Simulation summary

Within r2SCAN, the 14 O atoms (those within 4 Å of the defect) at an O vacancy (charge +2; the missing O was bonded to 1 In and 2 Ga; nearest metals Ga at 2.1 Å, In at 2.2 Å, Ga at 2.4 Å, Zn at 3.0 Å and Ga at 3.0 Å) in non-crystalline InGaZnO4 formed by cooling at 270 kelvin per picosecond (remark: not checked against measurements; a learned potential made the glass; includes a lasting rearrangement of the glass; without the cell's charged background, about 0.2 eV higher per unit of positive charge) is found to have a mean O 1s ΔBE (initial state, same atoms, defective minus defect-free) of 0.09 eV.